Calculated properties

Zn2GaF8 (space group P-1) was studied in r²SCAN+rVV10, where its Zn 3d orbital occupancy per atom equals 9.8, its occupied Zn 3d band center relative to the Fermi level equals -3.89 eV, its Ga 4s orbital occupancy per atom equals 0.4, its occupied Ga 4s band center relative to the Fermi level equals -5.38 eV, its Ga 4p orbital occupancy per atom equals 0.5 and its occupied Ga 4p band center relative to the Fermi level equals -3.20 eV.